r2SCAN predicts that LiPd4HgP (space group P4/mmm) has a mean ε2 over 800–2500 nm (interband only, no Drude term) of 37. r2SCAN gives In2TaTi (space group P4/mmm) a mean ε2 over 800–2500 nm (interband only, no Drude term) of 34.